Calculations on mobile holes (h⁺) in ordered Hf$_{0.5}$Ti$_{0.5}$S$_{3}$ (No. 6) with HSE06+SOC yield a largest ratio of power factor to scattering time at room temperature of 9.9 ×10¹⁰ W/(m K² s), a largest ratio of power factor to scattering time at 600 K of 29 ×10¹⁰ W/(m K² s) and a largest ratio of power factor to scattering time at 900 K of 50 ×10¹⁰ W/(m K² s). With r2SCAN+SOC, we obtain for electrons as charge carriers in YbPo (No. 225) (remark: The undoped crystal's own electrons and holes change the coefficient by 10 μV/K or more up to 10²⁰ per cm³ at 300 K, up to 10²¹ at 600 K and up to 10²¹ at 900 K, and the second set's often at heavier doping and lower temperature too. Those values hang on the overlap, and on giving electrons and holes the same relaxation time. r2SCAN can close a real gap. HSE06 gives these bands a gap of 0.45 eV) a largest ratio of power factor to scattering time at room temperature of 16 ×10¹⁰ W/(m K² s), a largest ratio of power factor to scattering time at 600 K of 37 ×10¹⁰ W/(m K² s) and a largest ratio of power factor to scattering time at 900 K of 58 ×10¹⁰ W/(m K² s). Calculations on electrons in CaBeB2O5 (P21/c) with r2SCAN+SOC yield a maximum power factor per unit relaxation time (PF/τ) for Seebeck magnitudes ≥ 100 μV/K at 600 K of 11 ×10¹⁰ W/(m K² s). With r2SCAN+SOC, we obtain for electrons as charge carriers in YWN$_{3}$ (No. 15) a largest ratio of power factor to scattering time at room temperature of 15 ×10¹⁰ W/(m K² s), a largest ratio of power factor to scattering time at 600 K of 21 ×10¹⁰ W/(m K² s) and a largest ratio of power factor to scattering time at 900 K of 25 ×10¹⁰ W/(m K² s). With HSE06+SOC, we obtain for electrons as charge carriers in GeNb$_{2}$O$_{6}$ (No. 15) a largest ratio of power factor to scattering time at room temperature of 15 ×10¹⁰ W/(m K² s), a largest ratio of power factor to scattering time at 600 K of 22 ×10¹⁰ W/(m K² s) and a largest ratio of power factor to scattering time at 900 K of 27 ×10¹⁰ W/(m K² s). Calculations on electrons as charge carriers in Sr$_{2}$ZnSbP (No. 11) with HSE06+SOC yield a largest ratio of power factor to scattering time at room temperature of 13 ×10¹⁰ W/(m K² s), a largest ratio of power factor to scattering time at 600 K of 28 ×10¹⁰ W/(m K² s) and a largest ratio of power factor to scattering time at 900 K of 40 ×10¹⁰ W/(m K² s). With r2SCAN+SOC, we obtain for mobile holes (h⁺) in K$_{3}$B$_{6}$O$_{10}$Cl (No. 160) (remark: The holes are so heavy that they may hop rather than move in bands, which the calculation assumes) a largest ratio of power factor to scattering time at room temperature of 2.6 ×10¹⁰ W/(m K² s), a largest ratio of power factor to scattering time at 600 K of 3.9 ×10¹⁰ W/(m K² s) and a largest ratio of power factor to scattering time at 900 K of 4.4 ×10¹⁰ W/(m K² s). With HSE06+SOC, we obtain for electrons as charge carriers in LiInRh$_{4}$O$_{8}$ (No. 216) a largest ratio of power factor to scattering time at room temperature of 9.0 ×10¹⁰ W/(m K² s), a largest ratio of power factor to scattering time at 600 K of 24 ×10¹⁰ W/(m K² s) and a largest ratio of power factor to scattering time at 900 K of 41 ×10¹⁰ W/(m K² s).